DFT results

| Formula | Method | Remark | Electron Schottky barrier [eV] | Hole Schottky barrier [eV] |
|---|---|---|---|---|
| TaN (10-10) (P-6m2)/HfGeO4 (112) interface | r2SCAN+rVV10 with HSE06 band edges | this method failed a lab check: a barrier's change between two metals on one substrate | 3.13 | 3.11 |